Calculated properties

Compound; Symmetry; Case; Functional; Remark; Result
α-cristobalite SiO2(101) with 4.9 single silanols per nm²; -; gain peak (mostly the C-H stretch of CH bonded to two C and Hf) in the infrared difference spectrum (after less before, reacting groups only, field normal to the surface, 20 cm-1 line width) of the step O-H* + HfCp2Me2 → O-Hf(C5H5)2Me* + CH4, 1.6 nm² cell; r2SCAN+rVV10; "such values missed their lab check in r2SCAN+rVV10; the product may have lower forms"; harmonic normal-mode frequency 3237 cm^-1
wurtzite aluminum nitride; P63mc, No. 186; defect pair of a native N interstitial and a Ge substitutional on Al (N_i–Ge_Al), Q = +1, S = 1/2, point group ~Cs; PBEsol on HSE06 geometries; -; "total net spin on aluminum atoms 0.08 electrons; total net spin on germanium atoms 0.00 electrons; total net spin on nitrogen atoms 0.92 electrons"